Simulation summary

GGA-PBEsol run on Ca-Sc-Mg-Cu compound CaScMg₄Cu₄ (P1̄) (remark: doubtful: the cell and its end members may not have kept one structure) finished: energy of mixing from CaMg2Cu2 and ScMg2Cu2 in the C2/m structure = 36.55 meV/atom